First-principles data

reaction Co(tmeda)Cl2(g) + 1/2 Si2H6(g) → Co(s) + CH3N(CH3)CHCHN(CH3)CH3(g) + SiCl2(g) + 5/2 H2(g), tmeda: tetramethylethylenediamine; optB88-vdW//rev-vdW-DF2 (remark: this method missed its lab check, putting depositions too far uphill); electronic energy change of the reaction, ΔE: 1.61 eV; reaction free energy at 200 °C with each gas at 1 bar: -0.72 eV; reaction free energy at 300 °C with each gas at 1 bar: -1.13 eV; reaction free energy at 400 °C with each gas at 1 bar: -1.53 eV
reaction CoH(PF3)4(g) + Si2H6(g) → CoSi2(s) + 4 PF3(g) + 7/2 H2(g); RPBE//rev-vdW-DF2 (remark: this method missed its lab check, putting depositions too far uphill); electronic energy change of the reaction, ΔE: 0.06 eV; reaction free energy at 200 °C with each gas at 1 bar: -3.84 eV; reaction free energy at 300 °C with each gas at 1 bar: -4.56 eV; reaction free energy at 400 °C with each gas at 1 bar: -5.29 eV
reaction 1/2 [ScI3]2(g) + 7/2 Si2Cl6(g) → ScSi(s) + 3 SiCl4(g) + 3 SiCl3I(g); rev-vdW-DF2 (remark: this method missed its lab check, putting depositions too far uphill); electronic energy change of the reaction, ΔE: 1.16 eV; reaction free energy at 200 °C with each gas at 1 bar: -0.06 eV; reaction free energy at 300 °C with each gas at 1 bar: -0.28 eV; reaction free energy at 400 °C with each gas at 1 bar: -0.50 eV
reaction 3 MoO2Br2(g) + 8 NH3(g) → MoN(s) + 2 MoOBr3(g) + 8 H2(g) + 7/2 N2(g) + 4 H2O(g); optB88-vdW//rev-vdW-DF2 (remark: this method missed its lab check, putting depositions too far uphill); electronic energy change of the reaction, ΔE: 5.90 eV; reaction free energy at 200 °C with each gas at 1 bar: 0.36 eV; reaction free energy at 300 °C with each gas at 1 bar: -0.44 eV; reaction free energy at 400 °C with each gas at 1 bar: -1.26 eV
reaction 2 Ti(C6H6)2(g) + 1/2 Si2Cl6(g) → TiSi(s) + TiCl3(g) + 2 C6H6(g) + 6 C2H2(g); r2SCAN+rVV10//rev-vdW-DF2 (remark: this method missed its lab check, putting depositions too far uphill); electronic energy change of the reaction, ΔE: 12.96 eV; reaction free energy at 200 °C with each gas at 1 bar: 7.10 eV; reaction free energy at 300 °C with each gas at 1 bar: 6.00 eV; reaction free energy at 400 °C with each gas at 1 bar: 4.89 eV
the reaction 2 Ru(Me-amd)2(CO)2(g) + 3/2 Si2H6(g) → Ru2Si3(s) + 4 CH3NCCH2(g) + 4 HCN(g) + 4 CO(g) + 21/2 H2(g), Me-amd: N,N'-dimethylacetamidinate; optB88-vdW//rev-vdW-DF2 (remark: this method missed its lab check, putting depositions too far uphill); electronic energy change of the reaction, ΔE: 14.35 eV; reaction free energy at 200 °C with each gas at 1 bar: -0.46 eV; reaction free energy at 300 °C with each gas at 1 bar: -3.05 eV; reaction free energy at 400 °C with each gas at 1 bar: -5.66 eV
the reaction TaBr5(g) + 5 N2H4(g) → TaN(s) + 2 N2(g) + 5 HBr(g) + 5 NH3(g); RPBE//rev-vdW-DF2 (remark: this method missed its lab check, putting depositions too far uphill); electronic energy change of the reaction, ΔE: -4.30 eV; reaction free energy at 200 °C with each gas at 1 bar: -9.08 eV; reaction free energy at 300 °C with each gas at 1 bar: -9.89 eV; reaction free energy at 400 °C with each gas at 1 bar: -10.69 eV
reaction MoCp2Cl2(g) + 4 Zn(C2H5)2(g) → Mo(s) + 2 Zn(C2H5)Cl(g) + 2 Zn(g) + 2 CpH(g) + 6 C2H4(g) + 2 H2(g); r2SCAN+rVV10//rev-vdW-DF2 (remark: this method missed its lab check, putting depositions too far uphill); electronic energy change of the reaction, ΔE: 6.60 eV; reaction free energy at 200 °C with each gas at 1 bar: -0.07 eV; reaction free energy at 300 °C with each gas at 1 bar: -1.29 eV; reaction free energy at 400 °C with each gas at 1 bar: -2.50 eV